Calculated properties

Task: estimate the HSE06 hybrid DFT result for a neutral O vacancy (next to 2 Cd, 1 Mg and 1 Zn) in Mg2CdZnO4 [Cm] (32-atom cell).
Answer: calculated maximum gap around the Fermi energy 2.040 eV and calculated energy gap between occupied and unoccupied states 2.040 eV

Q: What does DFT (PBEsol) give for tribarium tungstate [C2/m]?
A: The calculated maximum gap around the Fermi energy is 2.598 eV and the calculated energy gap between occupied and unoccupied states is 2.598 eV.